Zn2Ga2S5 (P-4); r2SCAN+rVV10; net moment: 0.00 μB per atom
Li2MgGeO4 (Pmn21), gap: HSE06, wavelength: 589, thickness: 500; r2SCAN with independent particles and HSE06's gap, at long wavelengths; long-wave refractive index by independent particles: 1.65; long-wave birefringence by independent particles: 0.006
silicon grown at 1000 °C under a hydrogen partial pressure of 10^−3 bar with indium and tin concentrations of 10^17.5 and 10^20 cm⁻³ respectively; VASP (PBEsol with hybrid band edges) (remark: in holes, at the solubility limit); log10 of the doping limit per cm³: 16.68
La6Y3Ni6H (R-3), spin polarization neglected; r2SCAN meta-GGA; volume: 23.2 Å³ per atom